Mn6CoGe [C2/m]
functional: DFT-r2SCAN
remark: doubtful
lattice constant a: 7.173 Å
lattice constant b: 4.143 Å
lattice constant c: 7.181 Å
density: 7.611 g/cm³
mean distance to the nearest neighbour: 2.491 Å
mean distance from Mn to its 8 nearest neighbours: 2.539 Å

MgZn7S5Te3 [Cm], Hg substituting for Zn (site 4 of 7), 1 in 14
functional: DFT-r2SCAN
lattice constant a: 27.34 Å
lattice constant b: 4.060 Å
lattice constant c: 7.017 Å
mean distance from the doped site to its 4 nearest neighbours: 2.630 Å
change in volume per atom: 1.660 %

NbS [P-3m1], molybdenum atom occupying a niobium lattice site, 1 in 18
functional: DFT-r2SCAN
lattice constant a: 3.294 Å
lattice constant c: 6.617 Å
mean distance from the doped site to its 6 nearest neighbours: 2.508 Å
change in volume per atom: -0.414 %

CuNb2O6 [P-1], iron atom occupying a copper lattice site, 1 in 4
functional: DFT-r2SCAN
remark: not the ground state
lattice constant a: 3.809 Å
lattice constant b: 5.235 Å
lattice constant c: 6.556 Å
mean distance from the doped site to its 4 nearest neighbours: 2.006 Å
change in volume per atom: -1.326 %

Cs2SiF6 [Fm-3m], gallium atom occupying a silicon lattice site, 1 in 4
functional: DFT-r2SCAN
lattice constant a: 8.895 Å
mean distance from the doped site to its 6 nearest neighbours: 1.896 Å
change in volume per atom: 1.046 %

Pd2TeSe6 [P-31m], lead atom occupying a palladium lattice site, 1 in 6
functional: DFT-r2SCAN
lattice constant a: 6.997 Å
lattice constant c: 5.114 Å
mean distance from the doped site to its 6 nearest neighbours: 3.134 Å
change in volume per atom: 9.770 %

Ba2SH2 [P-3m1], selenium atom occupying a sulfur lattice site, 1 in 6
functional: DFT-HSE06
lattice constant a: 4.515 Å
lattice constant c: 7.346 Å
mean distance from the doped site to its 6 nearest neighbours: 3.245 Å
change in volume per atom: 0.944 %

HfSi2 [C2/c], gallium atom occupying a hafnium lattice site, 1 in 10
functional: DFT-r2SCAN
lattice constant a: 3.658 Å
lattice constant b: 14.78 Å
lattice constant c: 3.634 Å
mean distance from the doped site to its 10 nearest neighbours: 2.798 Å
change in volume per atom: 1.174 %